DFT results

LAK on r2SCAN geometries gives an In atom (neighbours O at 2.10, 2.11, 2.15, 2.19 and 2.22 Å; nearest metal Ga at 3.01 Å; 7.28 Å from the defect) at an O vacancy holding one H (charge 0; as H on metal; the missing O was bonded to 1 Ga and 3 Zn; nearest metals Ga at 1.6 Å, Zn at 1.8 Å, Zn at 2.2 Å, Zn at 3.7 Å and Zn at 3.8 Å) in a-InGaZnO4 at a low density of 4.75 g/cm³ (remark: not checked against measurements; a learned potential made the glass; the isotropic part lacks core polarization; this form is never the stable one in HSE06) a ¹¹⁵In hyperfine tensor average (Axx + Ayy + Azz)/3 of 94.0 MHz, a principal hyperfine parameter Aii of ¹¹⁵In (smallest in magnitude) of 92.0 MHz, a ¹¹⁵In hyperfine coupling tensor principal component (intermediate in magnitude) of 92.0 MHz and a principal ¹¹⁵In hyperfine coupling constant of greatest magnitude of 99.0 MHz.